{"formula": "monoclinic Al3GaTiO8", "sg": "Cm", "xc": "DFT (LDA)", "remark": "doubtful: it includes the strain energy of another functional's geometry", "energy of mixing from Ga4TiO8 and Al4TiO8 in the C2/m structure [meV/atom]": 8.826}